Crystal & Case & Method & Remark & Result \\
\hline
aqueous cleavage of the Zn-O bond of Zn(OH)(H2O)2-OSn(OH)3 (a cluster model of an oxide of In, Ga, Zn or Sn, such as IGZO or ITO) by HF with H3O⁺ & via initial addition of the incoming ligand to the metal, 1 M etchant as a preformed complex, 3 added explicit waters & ωB97M-V/C-PCM//B3LYP-D4 & this method missed its lab check; includes the metal's uptake of water; the metal may hold too few waters; forms with a further bridge, which can be much lower, were left out & ΔG(separated reactants → reactant complex) at 25 °C -117.8 kJ/mol; G(TS1) − G(separated reactants) for Zn–F formation at 25 °C -115.3 kJ/mol; ΔG(INT1) at 25 °C relative to separated reactants (scissile bond intact, incoming non-water ligand coordinated to the metal) -136.0 kJ/mol; Gibbs free energy of the second transition state (H transfer) relative to the separated reactants at 25 °C -119.8 kJ/mol; G(INT2) − G(separated reactants) at 25 °C (bond intact, new non-aqua ligand on the metal) -133.6 kJ/mol; Gibbs energy ΔG of the post-reactive complex relative to the reactants at infinite separation (25 °C) -121.7 kJ/mol \\
alpha-N4Si3 & hafnium-on-silicon substitution, 6c Wyckoff site, 4 N neighbors at an average of 1.74 Å, chemical potentials referenced to the elemental phases (Δμ_i = 0) & hybrid DFT (HSE06) & a hybrid suits this metal reservoir poorly; not checked against measurements & energy of defect formation with the Fermi level at the gap centre 0.37 eV; stable charge state q at midgap E_F 0.00 e; charge-state 0 formation energy (E_F at the VB maximum) 0.37 eV; charge-state -1 formation energy (E_F at the VB maximum) 5.60 eV; charge-state -2 formation energy (E_F at the VB maximum) 11.08 eV; charge-state -3 formation energy (E_F at the VB maximum) 16.65 eV \\
a-Ga2O3 & O atom (neighbours Ga at 1.82 Å (which has 4 O), Ga at 1.89 Å (4 O), Ga at 2.11 Å (5 O); 2.31 Å from the defect) at an O vacancy (charge +2; the missing O was bonded to 4 Ga; nearest metals Ga at 2.1 Å, Ga at 2.2 Å, Ga at 2.3 Å, Ga at 2.4 Å and Ga at 3.3 Å) & r2SCAN with half a core hole & such values missed their lab check; a learned potential made the glass & oxygen K-edge absorption threshold shift ΔE relative to the same atom in the absence of the defect -0.08 eV; defect-induced shift of the same atom's O K-edge absorption centroid -0.50 eV \\
OH on Se's site in free-standing monolayer PdSe2 (pentagonal) & - & dielectric-dependent range-separated hybrid r2SCAN & such values missed their lab check & trap level E_t − E_v (+/0) 0.50 eV; trap depth E_c − E_t (+/0) 2.30 eV; defect level ε(+1/0) with respect to the vacuum level -5.80 eV; trap level E_t − E_v (0/-) 1.66 eV; trap depth E_c − E_t (0/-) 1.14 eV; defect level ε(0/-1) with respect to the vacuum level -4.64 eV \\
P substituting for Ti at the coincidence interface of C54 TiSi2(001) with Si-terminated 3C-SiC(111) & solute density one per 0.59 nm², 3:7 coincidence cell, 10.7° rotation, SiC strained by 1.6% and 1%, cell setting with a shortest and c longest & RPBE & the same calculation in r2SCAN missed its lab check; an idealized interface, with no sites tried inside the SiC; the two sides sheared, so it depends on the coverage & ΔW_sep per solute atom (Rice-Wang), solute on the TiSi2 fracture surface, negative for embrittlement -0.85 eV \\
amorphous Si2N2O & reaction Si-O + NH3 → Si-NH2 + H-O of one molecule with one Si-O bond, at one 1.67 Å bond picked for a low product, with the attacked Si bonded to 2 O and 2 N, and the leaving O to 2 Si at an angle of 89° to the bond, at the transition state & r2SCAN+rVV10 & a learned potential made the glass; a higher saddle may lie on the way & imaginary frequency ω_i of the unstable mode in an otherwise rigid glass 1042 cm⁻¹; leaving-group distance d(Si–O_lg) at the attacked Si 1.81 Å; Si···N separation of the attacked centre and the guest molecule's N 1.85 Å; interatomic distance between the reacting molecule's N and the migrating H 1.40 Å; r(leaving O···transferred H) 1.10 Å \\
antipolar orthorhombic Pbca HfO2 with cation fractions of 12.5% lanthanum and 12.5% niobium & unstressed, disorder represented by a single Hf24La4Nb4O64 quasirandom cell & DFT-PBEsol & not checked against measurements & minimum pseudocubic lattice parameter 5.060 Å; intermediate pseudo-cubic cell parameter 5.114 Å; longest pseudocubic lattice parameter 5.260 Å \\
polar orthorhombic (Pca21) ZrO2 with Ti on 6.25% of the cation sites & clamped to the polar phase's (111) plane at +1% biaxial strain, in its own lowest orientation, one quasi-random Zr30Ti2O64 cell & HSE06 on r2SCAN+rVV10 geometries & not checked against measurements & highest occupied level relative to that of the polar Pca2_1 film, aligned at the anions 0.00 eV; ΔE_CBM vs polar Pca21 film (anion alignment) 0.00 eV \\
gaseous S3 & name: trisulfur & ωB97X-D3(BJ) & - & S–S bond distance 1.904 Å; S-S-S angle 116 degrees \\
clean CoSi2(111) surface with Si–Co–Si trilayer termination & O atom (in C4H10AlO; bonded to C and Al, and to Si of the surface) of reacted AlMe2(OiPr) (split into C4H10AlO (on Co and Si) and CH3 (on Si)), 0.91 nm⁻² coverage & PBEsol ΔSCF on r2SCAN+rVV10 geometries & its lab check passed, but had no case like this; other products may be lower & O 1s binding energy (referenced to the Fermi level, calibrated to one measured line) 532.53 eV \\
Li-Sc co-doped wurtzite ZnO with 8.33% Li and 8.33% Sc on the cation sites & unstressed, disorder represented by a single Zn40Li4Sc4O48 quasirandom cell & r2SCAN+rVV10 & - & effective coordination number of O 4.0; mean interatomic distance from O to its bonded neighbors 1.971 Å \\
amorphous In-Zn oxide (In:Zn = 1:3) & Zn atom (bonded to 4 O; 3.71 Å from the defect) at an O vacancy holding one H (charge +1; as H on metal; the missing O was bonded to 4 Zn; nearest metals Zn at 1.7 Å, Zn at 2.0 Å, Zn at 2.4 Å, Zn at 2.6 Å and Zn at 3.4 Å) & LAK on r2SCAN geometries & such values missed their lab check; a learned potential made the glass; includes a lasting rearrangement of the glass; the sign means little, as η is near 1 & ⁶⁷Zn NMR quadrupolar coupling parameter C_Q 20.9 MHz \\
a 4-atom Al cluster on TiN(111), with a full layer of NH in the places of the next N & lowest flat-lying form & r2SCAN+rVV10 & an idealized termination & shortest Al-Al bond length in the cluster 2.92 Å; nearest-neighbour distance to surface N 1.92 Å; Q_Bader of the cluster 6.02 e; net Hirshfeld spin moment of the cluster 0.0 μB; cluster adhesion energy referenced to the unrelaxed gas-phase cluster in its supported shape (positive means bound) 8.32 eV \\
Na adatom defect on a suspended 1T-SnS2 monolayer & - & hybrid DFT (HSE06) & depends on the cell's size; such values missed their lab check & trap level E_t − E_v (0/-) 2.68 eV; trap depth E_c − E_t (0/-) -0.16 eV; defect level ε(0/-1) with respect to the vacuum level -4.76 eV \\
amorphous Al2O3 with 7.2 OH per 100 Å² of surface & reaction [C2H5O]* + Ru(tmm)(CO)3 → [C2H5O]Ru(tmm)(CO)2* + CO (Ru(tmm)(CO)3 = tricarbonyl(trimethylenemethane)ruthenium) at a full inhibitor layer of ethanol (bound by EtOH + OH* → C2H5O* + H2O; 5.4 per nm²), less one molecule per cell,, 1.11 nm² surface unit cell, gas-phase pressure of 10 Pa & transition-state theory on rev-vdW-DF2//r2SCAN+rVV10 & not checked against measurements; a spectator ligand has slipped on or left its metal; from a constrained structure, not a true saddle; one patch of a glass that a learned potential made; the slab has a lower form; the true top may be higher; with estimated vibrations & Arrhenius activation energy E_a with the adsorbed state as initial state, T = 250 °C 2.42 eV; common logarithm of the forward reaction rate coefficient (per second, from the adsorbed state) at 250 °C -10.2; log10 of the reaction probability at 250 °C -22.4 \\
one Zn atom on free-standing monolayer 1H-MoSe2 with a vacancy of one Mo and three of its Se neighbours (cut from the upper face) & - & HSE06+rVV10 on r2SCAN+rVV10 geometries & not checked against measurements; leaving the opening costs more & energy barrier for penetration through the sheet from above, measured from the landing site 0.20 eV; E_b(bottom→top) through the sheet, referenced to the landing site 0.01 eV \\
CH3C(CH)(CH3)NH2* → CH3C(C)(CH3)NH2* + H* on Rh(111) & - & RPBE//rev-vdW-DF2 & - & forward barrier E_a,fwd, referenced to the adsorbed reactant 0.41 eV \\
gaseous TaHCl4 & name: tetrachlorohydridotantalum & ωB97X-D3(BJ) & - & zero point energy (ZPE) 0.358 eV; lowest vibrational frequency in the harmonic approximation 89 cm⁻¹; highest harmonic vibrational frequency 2021 cm⁻¹ \\
gaseous Cu(OMe)2 & name: dimethoxocopper & ωB97X-D3(BJ) & - & distance between the central Cu atom and a coordinating O atom 1.740 Å; O–Cu–O valence angle 180 ° \\
OH-covered Cu2O(100) (5.6 bridging OH per nm²), a model for native Cu oxide & tetrakis(dimethylamido)hafnium adsorbed on a full inhibitor layer of acetylacetone (enol) (bound by Hacac + OH* → C5H7O2* + H2O; 2.8 per nm²), lateral cell area: 1.43 nm² & transition-state theory on HSE06-D3(BJ)//r2SCAN+rVV10 & not checked against measurements; with estimated vibrations & log10(k_des/s⁻¹) for molecular desorption at 150 °C 12.6 \\
dissociation step H2* → 2H* on the silicon-terminated (011) surface of PtSi (indexed with b < a < c) & - & r2SCAN+rVV10//rev-vdW-DF2 & the same calculation in rev-vdW-DF2 missed its lab check & forward barrier E_a,fwd, referenced to the adsorbed reactant 0.31 eV; apparent activation energy relative to the gas-phase reactant 0.26 eV \\
rock-salt MgO with 1 Be for Mg in 16 formula units & (111) film clamped to the lattice of NbN, space group Cm, pseudocubic axes a ≤ b ≤ c & DFT-PBEsol & the same calculation in PBEsol on the r2SCAN+rVV10 structure missed its lab check & electronic contribution to the permittivity along a 3.28; ε_∞ (E ∥ b) 3.29; ε_∞ (E ∥ c) 3.29 \\
clean C54-TiSi2(001) & reaction [C4H7O]* + Ru(tmm)(CO)3 → [C4H7O]Ru(tmm)(CO)2* + CO (Ru(tmm)(CO)3 = tricarbonyl(trimethylenemethane)ruthenium) at a full inhibitor layer of butanal (bound by butanal → C4H7O* + H*; 3.8 per nm²), 1.57 nm² surface unit cell, gas-phase pressure of 10 Pa & transition-state theory on r2SCAN+rVV10 & not checked against measurements; the slab has a lower form; with estimated vibrations & Arrhenius activation energy for product desorption into the gas phase at 250 °C 0.90 eV; log10 of the pre-exponential factor for product desorption in s⁻¹ at 250 °C 15.6; log10 of the rate coefficient for desorption of the gaseous product in s⁻¹ at 250 °C 7.0 \\
AlN(0001), with three F for every four top Al atoms & etch step *AlF + *N + HF(g) + H2O(g) → *AlF-F + *N-H + H2O(g) (HF splitting its H-F bond over AlF and N, with H2O as the proton's relay), initial N–Al bond lengths of 1.91, 1.93, 1.94 and 1.95 Å for one N at the site, 1.00 nm² cell & r2SCAN+rVV10 & other bonds change too; the polar slab has an unscreened field; the product isn't quite the equation's & zero-point energy correction to the reaction energy from separated reactants to separated products 0.14 eV \\